Calculated properties

crystal  case  functional  remark  angle between the HfClO2 velocity and the surface normal at the moment of escape [deg]  lateral kinetic energy of HfClO2 as it clears the surface [eV]  kinetic energy of the HfClO2 group about its centre of mass as it comes free [eV]  kinetic energy E_k of the slab as the HfClO2 comes free of the surface [eV]  displacement of the most displaced slab atom as the departing HfClO2 clears the surface [angstrom]
rearranged form of bare monoclinic HfO2(001), then modified (added HCl: 0.9 per nm²)  recoil ejection of Hf from the surface, single MD trajectory, 17.58 eV outward normal recoil of Hf (5 Hf-O, 1 Hf-Cl surface bonds, depth 1.97 Å below the top atom), cell area 1.06 nm², 0 K  r2SCAN molecular dynamics  may be off, as the trajectory didn't conserve energy well  22  0.30  1.61  1.11  2.35